Simulation summary

* atomic iodine adsorbed on the Si-terminated (10-12) surface of TaSi₂ with 3.9 preadsorbed N(CH₃)₂ per nm², 1.53 nm² cell: rev-vdW-DF2 shortest bond from adsorbate I to surface Si 2.70 Å, shortest bond from adsorbate I to surface Ta 3.00 Å
* I* on Ni/Si-terminated NiSi(111) bearing 6.0 I* per nm², 1.16 nm² cell: rev-vdW-DF2 (remark: the surface itself rearranges; the layer rearranges into a higher form than its reference, and a lower one may exist) shortest bond from adsorbate I to surface Si 2.61 Å, shortest bond from adsorbate I to surface Ni 2.68 Å
* I adatom on the mixed Ru/Si-terminated (110) surface of CsCl-type RuSi with 12.3 F per nm² preadsorbed, 0.97 nm² cell: rev-vdW-DF2 (remark: the surface itself rearranges; the layer rearranges into a lower form than its reference; the layer has a lower arrangement that the search missed; may include a further rebuilding of the surface) shortest bond from adsorbate I to surface Si 2.67 Å, shortest bond from adsorbate I to surface Ru 2.77 Å